## polar o-phase (Pca21) Hf0.5Zr0.5O2(001) with CoAl(110) top and bottom contacts shorted together, 8 cation planes thick, ordered alloy, CsCl-type CoAl strained to fit the film, abrupt single-domain model, polarization counted from cubic fluorite, polarized from bottom to top, with one O moved from the film's outermost layer into the electrode at the bottom interface, one per 79 Å², neutral cell
r2SCAN+rVV10 results
remark: not checked against measurements; the electrode is strained by up to 6.9%
distance from the moved O to the nearest Co (after relaxation): 1.89 Å
distance from the moved O to the nearest Al (after relaxation): 1.77 Å